| crystal | space group | system | functional | remark | result |
|---|---|---|---|---|---|
| Nb1 Se3 Te1 W1 | No. 156 | - | DFT-LDA | - | N(E) within ~0.2 eV of E_F 0.694 states/eV per atom |
| TiMo2ReS8 | P-6m2 | - | rev-vdW-DF2 | doubtful | N(E) within ~0.4 eV of E_F 0.303 states/eV per atom |
| Li7NbO6 | R3 | +1% biaxial strain in the (10-10) plane | PET-OMAD-S (machine-learned potential) | - | E_strained − E_unstrained 1.044 meV atom⁻¹; average in-plane stress (tensile positive) 1.781 GPa |
| ordered W0.5Mo0.5SSe | No. 187 | biaxial ε_∥ = -1.5%, (0001) plane | PBE+D3(BJ) | - | V/N 18.1 Å³/atom |